Computed values

PBEsol run on Cr₄CuS₈Zn [I4̄m2], Cuᵢ×, 28-atom cell finished: density of states within about 0.4 eV of the Fermi level = 0.274 states/eV per atom, spin polarisation near the Fermi level = 76.15 %, net spin moment of the cell = 22.95 μB, largest spin moment on one atom = 2.647 μB
r2SCAN run on LiCrSe2 [P-3m1], (10-10) surface, 9.5 Å film finished: ionization energy = 5.60 eV